First-principles data

NiAl2GeO6 [R3, No. 146] was studied in r2SCAN+U (remark: the magnetic order is undecided), where its net magnetization equals 0.20 μ_B/atom.

Within r2SCAN, Au2Zn [P-3m1, No. 164] is found to have a formation energy of -0.12 eV per atom.

Within r2SCAN, bismuth orthovanadate [I41/acd, No. 142] is found to have a formation energy of -2.09 eV per atom.

Within r2SCAN, a (010)-oriented surface of LaIr2Ga3 [Cmcm, No. 63] is found to have a surface energy of 1.14 J/m2.